Calculated properties

compound	symmetry	system	expt.	method	remark	result
WCo3Ni4	I4/mmm, no. 139	-	-	r2SCAN	-	lattice constant a 3.484 Å; lattice constant c 14.73 Å
Co3CuS8	R-3, no. 148	Sn(Co) center, on 1 of 6 sublattice sites	-	PBEsol	-	lattice constant a 7.931 Å; lattice constant c 9.694 Å; mean distance from the doped site to its 6 nearest neighbours 2.575 Å; change in volume per atom 8.078 %
Ga8P7As	Fmm2	-	-	r2SCAN	-	lattice constant a 7.747 Å; lattice constant b 15.49 Å; lattice constant c 10.95 Å
Ge4Si11C	Pm, no. 6	-	-	r2SCAN	-	lattice constant a 6.575 Å; lattice constant b 3.799 Å; lattice constant c 12.58 Å
Ga5Al3P5As3	Pm, no. 6	S(P) center (site 5 of 5), on 1 of 10 sublattice sites	-	r2SCAN	-	lattice constant a 7.984 Å; lattice constant b 3.908 Å; lattice constant c 11.12 Å; mean distance from the doped site to its 4 nearest neighbours 2.454 Å; change in volume per atom 0.358 %
ZrVO4	C2/m, no. 12	F(O) center (site 2 of 4), doped with 12.5% fluorine	-	HSE06	-	lattice constant a 12.77 Å; lattice constant b 3.865 Å; lattice constant c 6.764 Å; mean distance from the doped site to its nearest neighbour 2.011 Å; change in volume per atom 1.784 %
TlGeVCl6	P312, no. 149	-	-	r2SCAN	-	lattice constant a 6.527 Å; lattice constant c 6.995 Å
rock-salt magnesium selenide	Fm-3m, no. 225	-	a = 5.462 Å (rock salt)	r2SCAN	-	lattice constant a 5.472 Å
AlSiP	Cm, no. 8	-	-	HSE06	-	lattice constant a 6.675 Å; lattice constant b 3.854 Å; lattice constant c 9.809 Å; density 2.325 g/cm³; mean distance to the nearest neighbour 2.335 Å; mean distance from Al to its 4 nearest neighbours 2.385 Å
Y6SiTe3S2	C2/m, no. 12	-	-	r2SCAN	-	lattice constant a 7.137 Å; lattice constant b 12.36 Å; lattice constant c 7.425 Å; density 5.398 g/cm³; mean distance to the nearest neighbour 2.873 Å; β of the conventional cell 108.6 °
Ti5MnIr6	P2/m, no. 10	-	-	PBEsol	not the ground state	lattice constant a 4.494 Å; lattice constant b 5.805 Å; lattice constant c 6.708 Å; density 13.94 g/cm³; mean distance to the nearest neighbour 2.628 Å; β of the conventional cell 99.77 °
In3NP2	Imm2, no. 44	Se(P) center, on 1 of 10 sublattice sites	-	r2SCAN	-	lattice constant a 3.977 Å; lattice constant b 11.97 Å; lattice constant c 5.595 Å; mean distance from the doped site to its 4 nearest neighbours 2.707 Å; change in volume per atom 1.421 %
HfS3 (hafnium trisulfide)	P21/m, no. 11	Rh(Hf) center, on 1 of 8 sublattice sites	-	r²SCAN+D3(BJ)	-	lattice constant a 5.020 Å; lattice constant b 3.620 Å; lattice constant c 9.103 Å; mean distance from the doped site to its 8 nearest neighbours 2.678 Å; change in volume per atom 0.884 %
Cs2InBiI6	R-3, no. 148	Sn(Bi) center, on 1 of 4 sublattice sites	-	r2SCAN	-	lattice constant a 8.871 Å; lattice constant c 21.44 Å; mean distance from the doped site to its 6 nearest neighbours 3.075 Å; change in volume per atom -2.276 %
Ba2MoCrO6	Fm-3m, no. 225	Al(Mo) center, on 1 of 4 sublattice sites	-	r2SCAN	-	lattice constant a 7.962 Å; mean distance from the doped site to its 6 nearest neighbours 1.987 Å; change in volume per atom -1.090 %
SrLuCuSe3	Cmcm, no. 63	Y(Lu) center, on 1 of 6 sublattice sites	-	HSE06	-	lattice constant a 4.067 Å; lattice constant b 13.55 Å; lattice constant c 10.50 Å; mean distance from the doped site to its 6 nearest neighbours 2.859 Å; change in volume per atom 0.449 %
Cu4In3AlSe8	P1, no. 1	Hg(In) center (site 1 of 3), on 1 of 6 sublattice sites	-	r2SCAN	-	lattice constant a 5.750 Å; lattice constant b 7.034 Å; lattice constant c 10.77 Å; mean distance from the doped site to its 4 nearest neighbours 2.663 Å; change in volume per atom -0.049 %
YAg7Al5	C2, no. 5	Si(Al) center (next to 6 Ag and 4 Al), on 1 of 10 sublattice sites	-	r2SCAN	-	lattice constant a 10.64 Å; lattice constant b 9.145 Å; lattice constant c 5.363 Å; mean distance from the doped site to its 10 nearest neighbours 2.819 Å; change in volume per atom -0.379 %
CoPtF6	R-3, no. 148	Ni(Co) center, on 1 of 4 sublattice sites	-	r2SCAN	-	lattice constant a 4.967 Å; lattice constant c 13.66 Å; mean distance from the doped site to its 6 nearest neighbours 1.987 Å; change in volume per atom -0.806 %
Nb3Au	Pm-3n, no. 223	Li(Nb) center, on 1 of 24 sublattice sites	-	r2SCAN	-	lattice constant a 5.207 Å; mean distance from the doped site to its 14 nearest neighbours 3.014 Å; change in volume per atom -0.549 %
D022 tantalum trialuminide	-	Ir(Ta) center, on 1 of 9 sublattice sites	-	r2SCAN	-	lattice constant a 3.846 Å; lattice constant c 8.408 Å; mean distance from the doped site to its 12 nearest neighbours 2.776 Å; change in volume per atom -0.603 %
CaPtSn	P31m, no. 157	-	-	r2SCAN	-	lattice constant a 7.388 Å; lattice constant c 4.204 Å
Föppl-structure lithium peroxide	-	Au(Li) center (site 2 of 2), doped with 2.78% gold	-	HSE06	-	lattice constant a 3.178 Å; lattice constant c 7.712 Å; mean distance from the doped site to its 6 nearest neighbours 2.342 Å; change in volume per atom 5.104 %
SrAg2Al3	P6/mmm	Au substituting for Ag, 1 in 12	-	r2SCAN	-	lattice constant a 5.629 Å; lattice constant c 4.405 Å; mean distance from the doped site to its 6 nearest neighbours 2.716 Å; change in volume per atom -0.171 %